Computed values

With MACE-MPA-0+D3(BJ) (machine-learned potential), we obtain for Y2CdSe4 (P3m1) (P3m1 order with 25% unlike pairs) an energy relative to the P-6m2 order of 84.19 meV/atom.
With PBE+D3(BJ), we obtain for MoSSe (#156) an energy relative to the P-6m2 order of -2.574 meV/atom.
With r2SCAN, we obtain for AlHf (#123) (remark: doubtful: it includes the strain energy of another functional's geometry) an energy relative to the P-6m2 order of -190.9 meV/atom.
Calculations on MoSeTe (#156) (P3m1 ordering, 7% unlike pairs) with PET-OMAD-S (machine-learned potential) (remark: doubtful: it includes the strain energy of another functional's geometry) yield an energy relative to the P-6m2 order of -1.066 meV/atom.
Calculations on CuRh (#8) with r2SCAN (remark: doubtful: it includes the strain energy of another functional's geometry) yield an energy relative to the P-6m2 order of -32.15 meV/atom.
Calculations on BrILa (#164) (P-3m1 ordering, 10% unlike pairs) with MACE-MPA-0 (machine-learned potential) (remark: doubtful: it includes the strain energy of another functional's geometry) yield an energy relative to the P-6m2 order of -8.590 meV/atom.
Calculations on ordered NiSe0.25Te0.75 (#164) (P-3m1 ordering, 25% unlike pairs) with PBE yield an energy relative to the P-6m2 order of 4.089 meV/atom.
Calculations on HfMo2N3 (P-3m1) with RPBE (remark: doubtful: it includes the strain energy of another functional's geometry) yield an energy relative to the P-6m2 order of -13.61 meV/atom.
Calculations on ordered GaSe0.5S0.5 (#164) (P-3m1 ordering, 17% unlike pairs) with LDA (remark: doubtful: it includes the strain energy of another functional's geometry) yield an energy relative to the P-6m2 order of -0.144 meV/atom.
Calculations on Bi3Ni4Sb (#164) (P-3m1 ordering, 25% unlike pairs) with WC (remark: doubtful: it includes the strain energy of another functional's geometry) yield an energy relative to the P-6m2 order of 0.241 meV/atom.